Simulation summary

Calculations on tetragonal Co<sub>4</sub>Ni<sub>3</sub> (I4/mmm) with r2SCAN yield a shear modulus of 108 GPa and a Young's modulus of 278 GPa.
With r2SCAN, we obtain for the (211) chalcopyrite LiInSe<sub>2</sub> surface (I-42d) a surface energy of 0.6 J/m2.
With PBEsol, we obtain for TiGeSi (Fdd2) a formation energy of -0.6 eV/atom.
Measurements on Cu2CdSiS4 (Pmn21) find a band gap of 2.45 eV (orthorhombic). Calculations on wurtzite-stannite Cu<sub>2</sub>CdSiS<sub>4</sub> (light: 520, lifetime: 1, gap: G0W0, bands: semilocal) with G0W0@r2SCAN, with r2SCAN's spin-orbit correction yield a calculated band gap in the cell of 1.89 eV.